When the reaction Ir(C2H4)2(Cp)* → Ir(C2H4)2* + (Cp)* on Ir(211) precovered with 7.7 CO per nm² (lateral cell area: 1.82 nm²) is calculated with harmonic transition-state theory on optB88-vdW//rev-vdW-DF2 (remark: the same calculation in rev-vdW-DF2 missed its lab check on clean surfaces' barriers; the barrier may be too high, as the path starts above the reactants' lowest state; DFT didn't follow the whole path; may be too fast, as any rise to the separated fragments isn't counted), the log10 of the forward rate constant in s⁻¹ (200 °C) is -15.4, the log10 of the forward rate constant in s⁻¹ (300 °C) is -10.5, the log10 of the forward rate constant in s⁻¹ (400 °C) is -7.1 and the log10 of the reaction probability per collision from the gas (300 °C, if the layer doesn't block it) is -15.0. We ran harmonic transition-state theory on r²SCAN+rVV10//rev-vdW-DF2 on the dissociation of Ta(CH₃)(NH)Cl* into Ta(CH₃)(NH)* and Cl* on N-terminated ε-TaN(10-11) (remark: the same calculation in rev-vdW-DF2 missed its lab check on barriers; an earlier saddle may be higher) and found that its log10 of the forward rate constant in s⁻¹ (200 °C) is 2.6, its log10 of the forward rate constant in s⁻¹ (300 °C) is 4.5, its log10 of the forward rate constant in s⁻¹ (400 °C) is 5.8 and its log10 of the backward rate constant in s⁻¹ (300 °C, per site at unit coverages) is 6.0.